DFT results

HSE06-D3(BJ) on r2SCAN+rVV10 geometries run on bilayer of α-In2Se3-type In2S3 (fourfold side down) in AbBcA CaAbC stacking, sites lettered from the bottom, anions in capitals (remark: not checked against measurements; a layer's own planes slip at some shifts, so it may keep its form only by symmetry; sensitive to the layer spacing, which this method didn't relax) finished: energy relative to AbBcA BcCaB stacking = 2.05 meV per unit cell